Computed values

| formula | system | method | total net spin on gallium atoms [electrons] | total net spin on magnesium atoms [electrons] | total net spin on nitrogen atoms [electrons] |
|---|---|---|---|---|---|
| gallium nitride | Mg atom occupying a Ga lattice site next to a Mg atom occupying a Ga lattice site (Mg_Ga–Mg_Ga), charge -1, spin 1/2, about Cs symmetry | DD-PBE0 on HSE06 geometries | -0.02 | 0.03 | 0.99 |